First-principles data

At the HSE level, Pb₂SiS₆ in Ibam shows a theoretical direct band gap of 1.82 eV and a theoretical band gap with SOC of 1.69 eV.